Crystal, Space group, Method, Result
C26H10N4S4, No. 2, HSE06+D3(BJ), calculated energy gap 0.91 eV
CaAsO3, No. 148, GGA-PBEsol, min. optical phonon freq. at Γ (imag. as negative) 35.87 cm-1; mean electronic dielectric constant ε_∞ 6.336; photon energy at which the absorption coefficient reaches 10 μm⁻¹ 2.001 eV; R(589 nm) 31.77 %; n at 589 nm 3.389; k at 589 nm 0.776
ordered Cd0.5Hg0.5S0.25Te0.75, No. 160, r²SCAN, volume 33.0 A^3/atom
Ru2NiAgAl6, No. 38, HISS, calculated energy gap 0.00 eV